Calculations on adsorbed MoO₂Cl₂ on clean TaC(100) (coverage 0.78 per nm², intact) with r2SCAN+rVV10 yield a shortest bond from adsorbate Cl to surface Ta of 2.54 Å, a shortest bond from adsorbate O to surface Ta of 1.99 Å, a shortest bond from adsorbate Mo to surface C of 1.96 Å, a largest change in Mo-Cl bond length on adsorption of 0.264 Å and a largest change in Mo-O bond length on adsorption of 0.200 Å.